tetragonal YScS (space group #129) by PET-MAD-S 1.6 (machine-learned potential) → lowest zone-center optical phonon frequency (negative if imaginary) 119.8 cm^-1
Cr2InC (space group R3m) by MACE-MPA-0 (machine-learned potential) → lowest zone-center optical phonon frequency (negative if imaginary) 70.98 cm^-1
tetragonal FrK$_{2}$NbO$_{4}$ (space group #121) by PET-MAD-S 1.6 (machine-learned potential) → lowest zone-center optical phonon frequency (negative if imaginary) 56.74 cm^-1
monoclinic TaPd$_{7}$ (space group #12) by SevenNet-l3i5 (machine-learned potential) → lowest zone-center optical phonon frequency (negative if imaginary) 79.18 cm^-1
monoclinic TiPtAg$_{2}$ (space group #11) by EAM (force field) → lowest zone-center optical phonon frequency (negative if imaginary) 61.68 cm^-1
orthorhombic KCNS by PBEsol → lowest zone-center optical phonon frequency (negative if imaginary) 65.14 cm^-1, one-third of the trace of the high-frequency dielectric tensor 2.958, directionally averaged long-wavelength refractive index 1.720 [experimental value: refractive index 1.66 (at 589 nm)]
tetragonal RuNiAl$_{2}$ (space group #123) by PET-OMat-S (machine-learned potential) → lowest zone-center optical phonon frequency (negative if imaginary) 177.7 cm^-1
InN, +2.25% (0001) biaxial strain, out-of-plane dimension fixed by PET-OMat-S (machine-learned potential) → lowest zone-center optical phonon frequency (negative if imaginary) 92.30 cm^-1
cubic LuGaO$_{3}$ (space group #221) by vdW-DF-C09 → lowest zone-center optical phonon frequency (negative if imaginary) -162.5 cm^-1
RbN3 (space group R-3m) by LDA → lowest zone-center optical phonon frequency (negative if imaginary) 139.0 cm^-1
CH7P7S4 (space group Pc) by rVV10 → lowest zone-center optical phonon frequency (negative if imaginary) 22.50 cm^-1
Au2Zn3Ga3 (space group R32) by PBEsol → lowest zone-center optical phonon frequency (negative if imaginary) 54.76 cm^-1
gray As by r²SCAN+D3(BJ) → lowest zone-center optical phonon frequency (negative if imaginary) 191.2 cm^-1
orthorhombic HfIrAg (space group #63) by HSE06 → lowest zone-center optical phonon frequency (negative if imaginary) 57.26 cm^-1
tetragonal RbAlHf$_{2}$O$_{6}$ (space group #123) by PBEsol → lowest zone-center optical phonon frequency (negative if imaginary) 75.77 cm^-1, one-third of the trace of the high-frequency dielectric tensor 4.027, directionally averaged long-wavelength refractive index 2.007, optical anisotropy Δn (n$_{e}$ − n$_{o}$) 0.141
trigonal Y$_{2}$Pt$_{3}$PdZn$_{2}$ (space group #156) by PBEsol → lowest zone-center optical phonon frequency (negative if imaginary) 60.10 cm^-1
monoclinic C$_{16}$H$_{6}$Cl$_{2}$N$_{4}$ (space group #14), 4 GPa by r²SCAN+D3(BJ) → lowest zone-center optical phonon frequency (negative if imaginary) 29.15 cm^-1
tetragonal HfFeIr$_{2}$Co$_{2}$Ga$_{2}$ (space group #115) by PET-OMat-S (machine-learned potential) (remark: doubtful: it relaxed to a cell whose proportions differ from the given one's by over 8%) → lowest zone-center optical phonon frequency (negative if imaginary) 92.39 cm^-1
Pt6PbAl (space group P4/mmm) by PET-OMat-S (machine-learned potential) → lowest zone-center optical phonon frequency (negative if imaginary) 51.88 cm^-1
trigonal In$_{2}$Al$_{4}$As$_{5}$P (space group #156) by PBEsol → lowest zone-center optical phonon frequency (negative if imaginary) 32.49 cm^-1
tetragonal SnPb$_{3}$S$_{2}$SeTe (space group #107) by PET-MAD-S 1.6 (machine-learned potential) → lowest zone-center optical phonon frequency (negative if imaginary) -134.1 cm^-1
rhombohedral LiLaTe$_{2}$ (space group #166) by PBEsol → lowest zone-center optical phonon frequency (negative if imaginary) 90.52 cm^-1
Ti3NiTe6 (space group R-3) by HSE06 → lowest zone-center optical phonon frequency (negative if imaginary) 75.87 cm^-1
orthorhombic U$_{2}$CoPtGe (space group #26) by PET-OMat-S (machine-learned potential) → lowest zone-center optical phonon frequency (negative if imaginary) 55.89 cm^-1
trigonal In$_{3}$Al$_{3}$As$_{5}$Sb (space group #156) by PET-MAD-S 1.6 (machine-learned potential) → lowest zone-center optical phonon frequency (negative if imaginary) 29.50 cm^-1
tetragonal Cs$_{3}$ReO$_{4}$ (space group #121) by MACE-MPA-0+D3(BJ) (machine-learned potential) (remark: doubtful: it relaxed to a cell whose proportions differ from the given one's by over 8%) → lowest zone-center optical phonon frequency (negative if imaginary) 30.39 cm^-1
ScRh2CuB (space group P4/mmm) by PET-OMat-S (machine-learned potential) → lowest zone-center optical phonon frequency (negative if imaginary) 43.29 cm^-1
monoclinic Ba$_{2}$WAuO$_{6}$ (space group #12) by PET-OMat-S (machine-learned potential) → lowest zone-center optical phonon frequency (negative if imaginary) 86.90 cm^-1
Cd2Zn2SeTe3 (space group P3m1) by MACE-MPA-0 (machine-learned potential) → lowest zone-center optical phonon frequency (negative if imaginary) 25.59 cm^-1
Mo4CrAlN2 (space group P-6m2) by MACE-MPA-0 (machine-learned potential) (remark: doubtful: it relaxed to a cell whose proportions differ from the given one's by over 8%) → lowest zone-center optical phonon frequency (negative if imaginary) -93.78 cm^-1
Ba2AsBr (space group R-3m) by SevenNet-l3i5 (machine-learned potential) → lowest zone-center optical phonon frequency (negative if imaginary) 57.83 cm^-1
tetragonal InSnBi (space group #107) by PET-OMat-S (machine-learned potential) → lowest zone-center optical phonon frequency (negative if imaginary) 46.02 cm^-1